Simulation summary

According to r2SCAN+rVV10 with HSE06 band edges, O vacancy in C2H5NaO6P2Zn in P21/c (site 4e at 0.38 0.54 0.08, in equilibrium with the phases into which the crystal would decompose) (remark: further charges may be stable) has a formation energy at the VBM for charge state 0 of 0.50 eV.
At the r2SCAN+rVV10 level, Bi₂AsS₂ in C2/m, monoclinic shows an E_exf per unit area of 39.0 meV Å⁻², an energy per atom required to isolate a layer from the bulk of 185 meV atom⁻¹ and a depth of the monolayer valence band maximum below the vacuum level of 4.13 eV.
At the DFT-r2SCAN level, the (101) surface of BaPtSi3 in I4mm (ending in Ba over Si) shows a WF of 1.69 eV.
At the r2SCAN+rVV10 with HSE06 band edges level, Er_Au in K₅AuP₂ in P6₃/mmc, hexagonal (in the growth regime where the defect forms most readily) shows a formation energy at the VBM for charge state +2 of 2.69 eV, a formation energy at the VBM for charge state +1 of 2.44 eV, a formation energy at the VBM for charge state 0 of 3.20 eV and a formation energy at the VBM for charge state -1 of 4.81 eV.
According to DFT-HSE06, interstitial H in Mg2PN3 in Cmc21 has an ε(1+/1-) − Ev of 2.88 eV and an Ec − ε(1+/1-) of 2.18 eV.
At the r2SCAN+rVV10 with HSE06 band edges level, interstitial H in YMgAlSe4 in Imma (in the growth that favours it most) shows a defect formation energy E^f for a mid-gap Fermi level of 0.92 eV.
According to DFT-r2SCAN, a neutral P vacancy in SrCuP2O7 in P21/c (site 4e at 0.33 0.19 0.01, P-rich) has a defect formation energy without geometry optimisation of 16.09 eV and a change in net magnetisation of 1 Bohr magnetons.
At the r2SCAN with HSE06 band edges level, Sm on Y's site in YAl3N4 in Cm shows a number of unpaired spins in the +1 charge state (4f electrons not counted) of 1 and a number of unpaired spins in the 0 charge state (4f electrons not counted) of 0.00.